Computed values

r2SCAN+SOC gives V_Pt⁰ (site 2 of 3) in orthorhombic TaRh₆Pt₅ (Cmmm) (simulation box of 36 atoms) a density of states N(E) averaged over approximately EF ± 0.4 eV of 1.079 states/eV per atom.
DFT-PBEsol predicts that Pd3Sb2 (Ibam) has a volume of 18.6 A^3/atom.
GAM predicts that Br_S (next to 3 Hg and 1 Mg) in orthorhombic MgHg₂S₃ (Cmc2₁) (site fraction 1/18) has a calculated largest spacing between adjacent energy levels near the Fermi level of 0.965 eV and a calculated electronic gap between occupied and empty levels of 0.000 eV.
vdW-DF2 gives Sn substituting for Sb (site 2 of 2) in AuSb4Te7 (P-3m1) (1 in 12) (remark: doubtful: the cells may differ in a second way, such as a distortion that only some of them made, so their differences needn't come from the stated change) a density of states N(E) averaged over approximately EF ± 0.4 eV of 0.563 states/eV per atom.
DFT (r2SCAN) gives Li_Mg in orthorhombic MgPd₃O₆ (Cmmm) (site fraction 1/4) (remark: doubtful) a total spin moment ms of the cell of 0.068 μ_B and a maximum local spin moment of 0.014 μ_B.
DFT-PBEsol predicts that Sn_Mg⁰ in hexagonal MgSn₅ (P6̄2m) (in the magnesium-rich limit, using a cell of 36 atoms) has a formation energy of 0.31 eV.
DFT-PBEsol gives the (010) surface of CdZnS2 (Pmc21) (20.6 Å film) a conduction band minimum below the vacuum level of 4.25 eV.
r2SCAN+D3(BJ) predicts that P substituting for S (site 1 of 4) in Hf3Zr2S8Te2 (P-3m1) (1 in 32) has a density of states N(E) averaged over approximately EF ± 0.4 eV of 0.147 states/eV per atom.
hybrid DFT (HSE06) gives monoclinic MgZn₅S₃Se₃ (Cm) a calculated largest spacing between adjacent energy levels near the Fermi level of 2.848 eV and a calculated electronic gap between occupied and empty levels of 2.848 eV.
DFT (LDA) predicts that the (010) face of orthorhombic InAl₂As₃ (Pmn2₁) (12.4 Å thick) has a conduction band minimum below the vacuum level of 4.32 eV.
r2SCAN+rVV10 predicts that the (001) face of tetragonal Cr₂TeO₆ (P4₂/mnm) (9.1 Å thick) (remark: doubtful: it includes the strain energy of another functional's geometry) has a surface energy γ of 1.91 J m-2.
rev-vdW-DF2 predicts that Zr_Ca in cubic BaCaZnIn (F4̄3m) (site fraction 1/8) (remark: doubtful) has a density of states N(E) averaged over approximately EF ± 0.4 eV of 0.731 states/eV per atom.
r2SCAN+rVV10 gives a neutral Pt-on-In antisite (site 2 of 2) in Ti12PtIn3 (P4/mmm) (32-atom cell) a density of states N(E) averaged over approximately EF ± 0.4 eV of 1.284 states/eV per atom.
r2SCAN-L predicts that monoclinic Sn₂BiSbSeS₄ (Cm) (remark: doubtful: it includes the strain energy of another functional's geometry) has a ΔEf of -0.36 eV/atom.
EAM (force field) gives the (110) surface of Au5Cu (P4/mmm) (8.1 Å film) a surface energy γ of 1.31 J m-2.
DFT (r2SCAN) predicts that monoclinic SrCa₃Pt₂Cu₂Al₈ (Cm) has a ΔEf of -0.63 eV/atom.